{"formula": "tetragonal ZrIn3", "sg": "I4/mmm, no. 139", "xc": "r2SCAN+rVV10", "total magnetic moment per atom [μB/atom]": 0.0}